FeBr2 in P-3m1, on the r2SCAN structure by DFT-HSE06 (remark: on the structure from r²SCAN) -> electronic contribution to the dielectric constant 3.73